Formula & Space group & Case & Method & Remark & Direct multiphonon capture cross-section at 300 K (electron capture at charge 0) [cm²] \\
\hline
anatase TiO2 & I41/amd & vacancy of Ti, net spin 2 μB at charge 0 and 1 μB at charge -1, in a metastable form at charge -1 & HISS + one-dimensional multiphonon theory with HSE06 coupling & one charge is never the lowest (negative U); such values missed their lab check badly, and real capture can be far faster & 9.1e-16 \\